DFT-r2SCAN gives a (10-10) slab of V4AlC2P in P-6m2 (outermost layer Al (out of V2Al), subsurface 2 V (out of V2P) and 2 C) a vacuum work function of 4.28 eV.
DFT-r2SCAN predicts that Ca/Ga site exchange in calcium-ferrite-type CaGa2O4 in Pnma (charge: 0) (remark: ends as another defect, in which an exchanged atom lies far from the site that it was given) has a close anti-site pair energy of 2.60 eV.